When HgPdO₂ (space group Pmna) is calculated with PBE, the lowest optical phonon at the zone centre (negative if imaginary) is -93.08 cm⁻¹.

When Ba₂LaAsO₆ (space group Fm3̄m) is calculated with PBEsol, the lowest optical phonon at the zone centre (negative if imaginary) is 57.23 cm⁻¹.

When Ba2ZrTiO6 (space group P4mm) (-2% biaxial strain in the (110) plane) is calculated with PET-OMAD-S (machine-learned potential), the lowest optical phonon at the zone centre (negative if imaginary) is 82.28 cm⁻¹.

We ran r²SCAN on ordered Sc₀.₅In₀.₅N (space group P4/mmm) and found that its lowest optical phonon at the zone centre (negative if imaginary) is 159.8 cm⁻¹.

When TiNbC₂ (space group P6̄m2) is calculated with PET-OMat-S (machine-learned potential), the lowest optical phonon at the zone centre (negative if imaginary) is 144.2 cm⁻¹.

When SnSi3Ge4 (space group P-43m) is calculated with PBEsol, the lowest optical phonon at the zone centre (negative if imaginary) is 67.55 cm⁻¹.

We ran vdW-DF-C09 on cubic RbCdCl₃ (using the CsCdCl₃ cell parameters) and found that its lowest optical phonon at the zone centre (negative if imaginary) is 44.00 cm⁻¹.

We ran PBEsol on ordered Cs₀.₅Li₀.₅Te (space group P6₃/mmc) (under 1.5 GPa) and found that its lowest optical phonon at the zone centre (negative if imaginary) is -36.82 cm⁻¹.

When ε-TiH2 (space group I4/mmm) is calculated with r²SCAN, the lowest optical phonon at the zone centre (negative if imaginary) is 1081 cm⁻¹.

When wurtzite CdS (space group P63mc) (+4.5% shear strain between [11-20] and [0001]) is calculated with LDA, the lowest optical phonon at the zone centre (negative if imaginary) is 42.00 cm⁻¹.

When Ti4C3N (space group Pm-3m) (+3% uniaxial strain along [001], other dimensions held) is calculated with PET-MAD-S 1.6 (machine-learned potential), the lowest optical phonon at the zone centre (negative if imaginary) is 219.0 cm⁻¹.

We ran PBEsol on ordered Al₁.₅Ga₀.₅O₃ (space group R3) and found that its lowest optical phonon at the zone centre (negative if imaginary) is 213.6 cm⁻¹, its mean electronic relative permittivity is 3.519, its long-wavelength refractive index (mean over directions) is 1.876 and its birefringence (extraordinary less ordinary index) is -0.017.

When HfNb2WN2 (space group P4mm) is calculated with PET-OMat-S (machine-learned potential), the lowest optical phonon at the zone centre (negative if imaginary) is 91.52 cm⁻¹.

When tetradymite-type Sb₂SeTe₂ ((0001) biaxial strain, ε = -1.6%) is calculated with vdW-DF-C09, the lowest optical phonon at the zone centre (negative if imaginary) is 53.37 cm⁻¹.

When Tl₂Ga₂Se₃Te (space group P3m1) is calculated with PET-OMAD-S+D3(BJ) (machine-learned potential), the lowest optical phonon at the zone centre (negative if imaginary) is 20.20 cm⁻¹.

We ran PBE on wurtzite InSb ((0001) biaxial strain, ε = -1.6%) and found that its lowest optical phonon at the zone centre (negative if imaginary) is 28.08 cm⁻¹.